Computed values

zinc manganese oxide Zn₃Mn₆O₁₆ (#4) / HSE06 / sizes of the largest moments within atomic spheres (Mn): 2.58 μB / sizes of the largest moments within atomic spheres (O): 0.68 μB